Simulation summary

DFT-PBEsol predicts that IrCo5Ni4 (P3m1) (at 2.5 GPa) has a cell volume per atom of 11 A^3/atom.